First-principles data

When orthorhombic F15 Hf2 Lu1 Zn2 (C222) is calculated with PBE0, the mean atomic volume is 17.6 Å^3/atom.
When RaNiO(O2) (Cmc21) is calculated with r²SCAN+U, the mean atomic volume is 16.9 Å^3/atom.
We ran r²SCAN on BeSnP2 (I-42d) and found that its mean atomic volume is 19.9 Å^3/atom.
When Mg6HfS8 (Fm-3m) is calculated with HSE06, the mean atomic volume is 18.8 Å^3/atom.